Calculated properties

isolated neutral Be–O atom pair, lowest-energy state found, with respect to the isolated atoms by scalar-relativistic r2SCAN (remark: not checked against measurements) -> interaction energy (0.25 Å apart) 514.5 eV, interaction energy (0.3 Å apart) 340.9 eV, interaction energy (0.35 Å apart) 236.5 eV, interaction energy (0.4 Å apart) 171.1 eV, interaction energy (0.45 Å apart) 128.7 eV, interaction energy (0.5 Å apart) 100.1 eV
isolated neutral Tc–Pd atom pair, lowest-energy state found, with respect to the isolated atoms by scalar-relativistic PBE0 (remark: not checked against measurements) -> interaction energy (1.3 Å apart) 44.48 eV, interaction energy (1.4 Å apart) 27.23 eV, interaction energy (1.5 Å apart) 16.75 eV, interaction energy (1.6 Å apart) 10.17 eV, interaction energy (1.8 Å apart) 2.460 eV, interaction energy (2 Å apart) -0.930 eV
isolated neutral Ni–Ru atom pair, lowest-energy state found, with respect to the isolated atoms by scalar-relativistic ωB97M-V (remark: not checked against measurements) -> interaction energy (0.3 Å apart) 7885.7 eV, interaction energy (0.35 Å apart) 5297.9 eV, interaction energy (0.4 Å apart) 3670.7 eV, interaction energy (0.45 Å apart) 2619.0 eV, interaction energy (0.5 Å apart) 1923.0 eV, interaction energy (0.6 Å apart) 1022.3 eV
an isolated pair of neutral Zn and Y atoms, lowest electronic state found, relative to the separate atoms by scalar-relativistic ωB97M-V (remark: not checked against measurements) -> interaction energy (1.2 Å apart) 56.32 eV, interaction energy (1.3 Å apart) 37.92 eV, interaction energy (1.4 Å apart) 25.95 eV, interaction energy (1.5 Å apart) 18.06 eV, interaction energy (1.6 Å apart) 12.72 eV, interaction energy (1.8 Å apart) 6.497 eV
an isolated pair of neutral F and As atoms, lowest electronic state found, relative to the separate atoms by scalar-relativistic r2SCAN (remark: not checked against measurements) -> interaction energy (0.15 Å apart) 9933.3 eV, interaction energy (0.2 Å apart) 5701.6 eV, interaction energy (0.25 Å apart) 3655.2 eV, interaction energy (0.3 Å apart) 2418.7 eV, interaction energy (0.35 Å apart) 1636.1 eV, interaction energy (0.4 Å apart) 1140.0 eV
isolated neutral Mn–As atom pair, lowest-energy state found, with respect to the isolated atoms by scalar-relativistic ωB97M-V (remark: not checked against measurements) -> interaction energy (2 Å apart) -0.137 eV, interaction energy (2.2 Å apart) -0.693 eV
isolated neutral Nb–Tc atom pair, lowest-energy state found, with respect to the isolated atoms by scalar-relativistic ωB97M-V (remark: not checked against measurements) -> interaction energy (0.3 Å apart) 10522.1 eV, interaction energy (0.35 Å apart) 7153.6 eV, interaction energy (0.4 Å apart) 5077.6 eV, interaction energy (0.45 Å apart) 3558.3 eV, interaction energy (0.5 Å apart) 2560.3 eV, interaction energy (0.6 Å apart) 1439.3 eV
isolated neutral Br–La atom pair, lowest-energy state found, with respect to the isolated atoms by scalar-relativistic PBE0 (remark: not checked against measurements) -> interaction energy (2.2 Å apart) -2.640 eV, interaction energy (2.4 Å apart) -4.127 eV
isolated neutral Cu–Ta atom pair, lowest-energy state found, with respect to the isolated atoms by scalar-relativistic Hartree-Fock (remark: not checked against measurements; lacks spin-orbit coupling, which matters here) -> interaction energy (1 Å apart) 144.7 eV, interaction energy (1.1 Å apart) 89.31 eV, interaction energy (1.2 Å apart) 55.92 eV, interaction energy (1.3 Å apart) 35.68 eV, interaction energy (1.4 Å apart) 23.34 eV, interaction energy (1.5 Å apart) 15.69 eV
isolated neutral Fe–Lu atom pair, lowest-energy state found, with respect to the isolated atoms by scalar-relativistic MP2 (remark: not checked against measurements) -> interaction energy (0.3 Å apart) 10132.1 eV, interaction energy (0.35 Å apart) 6721.1 eV, interaction energy (0.4 Å apart) 4535.5 eV, interaction energy (0.8 Å apart) 355.7 eV, interaction energy (0.9 Å apart) 198.9 eV, interaction energy (1 Å apart) 113.2 eV
isolated neutral V–As atom pair, lowest-energy state found, with respect to the isolated atoms by scalar-relativistic CCSD(T) (remark: not checked against measurements) -> interaction energy (1.2 Å apart) 42.53 eV, interaction energy (1.3 Å apart) 26.69 eV, interaction energy (1.4 Å apart) 16.64 eV, interaction energy (1.5 Å apart) 10.07 eV, interaction energy (1.6 Å apart) 5.217 eV, interaction energy (1.8 Å apart) 0.206 eV
isolated neutral Li–Xe atom pair, lowest-energy state found, with respect to the isolated atoms by scalar-relativistic MP2 (remark: not checked against measurements) -> interaction energy (0.9 Å apart) 66.32 eV, interaction energy (1 Å apart) 46.70 eV, interaction energy (1.1 Å apart) 33.63 eV, interaction energy (1.2 Å apart) 24.40 eV, interaction energy (1.3 Å apart) 17.67 eV, interaction energy (1.4 Å apart) 12.71 eV
pair of neutral Na atoms in vacuum, lowest-energy state found, with respect to the isolated atoms by scalar-relativistic r2SCAN (remark: not checked against measurements) -> interaction energy (0.1 Å apart) 9154.0 eV, interaction energy (0.125 Å apart) 6429.3 eV, interaction energy (0.15 Å apart) 4756.4 eV, interaction energy (0.2 Å apart) 2873.6 eV, interaction energy (0.25 Å apart) 1855.0 eV, interaction energy (0.3 Å apart) 1234.6 eV
isolated neutral N–Cu atom pair, lowest-energy state found, with respect to the isolated atoms by scalar-relativistic LDA (remark: not checked against measurements) -> interaction energy (0.9 Å apart) 38.32 eV, interaction energy (1 Å apart) 21.55 eV, interaction energy (1.1 Å apart) 11.05 eV, interaction energy (1.2 Å apart) 4.573 eV, interaction energy (1.3 Å apart) 0.706 eV, interaction energy (1.4 Å apart) -1.483 eV
isolated neutral Mn–Se atom pair, lowest-energy state found, with respect to the isolated atoms by scalar-relativistic ωB97M-V (remark: not checked against measurements) -> interaction energy (2 Å apart) -1.803 eV
isolated neutral Sr–Pd atom pair, lowest-energy state found, with respect to the isolated atoms by scalar-relativistic PBE0 (remark: not checked against measurements) -> interaction energy (0.3 Å apart) 10444.6 eV, interaction energy (0.35 Å apart) 7095.9 eV, interaction energy (0.4 Å apart) 5036.0 eV, interaction energy (0.45 Å apart) 3537.4 eV, interaction energy (0.5 Å apart) 2549.4 eV, interaction energy (0.6 Å apart) 1438.4 eV